Computed values

Formula; System; Method; Shortest La-Si distance [Å]
gaseous La(SiH3)3⁺; doublet, rearranged, cation of: tris(silyl)lanthanum; ωB97X-D3(BJ); 2.788